Simulation summary

RPBE//rev-vdW-DF2 run on the reaction CH2CCHC(CH2)OH* → CH2CCHC(CH2)O* + H* on Ni/Si-terminated NiSi(010) (axes b < a < c) (remark: not checked against measurements) finished: reaction energy (each species adsorbed separately) = -0.48 eV
rev-vdW-DF2 run on the reaction AlH(CH3)Cl* → AlHCl* + CH3* on Al/Ru-terminated RuAl(110) (remark: this method puts whole depositions too far uphill) finished: reaction energy (each species adsorbed separately) = -0.14 eV
HSE06-D3(BJ)//r²SCAN+rVV10 with a ωB97M-V cluster correction run on Ge(111), with one H on each top Ge atom, etch step (*Ge)SiHF2 → *GeF + SiHF(g) (SiHF leaving), 1.25 nm² cell (remark: r2SCAN+rVV10 missed its lab check on desorption) finished: reaction energy (to the separated products) = 3.44 eV
r²SCAN+rVV10//rev-vdW-DF2 run on the reaction Cu(P(CH3)3)(acac)* → Cu(P(CH3)3)* + acac* on Al/Cu-terminated η2-CuAl(001) (axes b < c < a), acac: acetylacetonate (remark: this method puts whole depositions too far uphill) finished: reaction energy (each species adsorbed separately) = -0.53 eV
rev-vdW-DF2 run on reaction Al(N(CH3)2)Br2* → Al(N(CH3)2)Br* + Br* on Al-terminated D023-ZrAl3(110) (remark: this method puts whole depositions too far uphill) finished: reaction energy (each species adsorbed separately) = -0.09 eV
optB88-vdW//rev-vdW-DF2 run on reaction N2* → 2 N* on Mo/Si-terminated tetragonal MoSi2(110) (remark: not checked against measurements) finished: reaction energy (each species adsorbed separately) = -1.77 eV
rev-vdW-DF2 run on bond-breaking step that turns adsorbed COOH into adsorbed CO₂ plus hydrogen adatom on Si/Ti-terminated Ti₅Si₃(0001) (remark: not checked against measurements; the program warned about an electronic state) finished: reaction energy (each species adsorbed separately) = -1.61 eV
rev-vdW-DF2//r²SCAN+rVV10 run on α-cristobalite SiO2(101) with 4.9 single silanols per nm², etch step (*CH2)2(*O)SiF + CH3F(g) → (*CH2)2SiF2 + *OCH3 (CH3F breaking the Si-O back bond; CH2 in place of two of the site's O neighbours), 1.63 nm² cell (remark: not checked against measurements) finished: reaction energy (from the separated reactants to the product) = 0.60 eV